* CrTl2RbBr6 (R-3): r²SCAN+U+rVV10 electron mass (in the ab plane) 2.6 m_e, electron mass (along c) 2.5 m_e